Simulation summary

PBEsol gives orthorhombic O4 Sn1 V1 [Cmmm, orthorhombic] a distance from Sn to its farthest first-shell neighbor of 2.065 Å.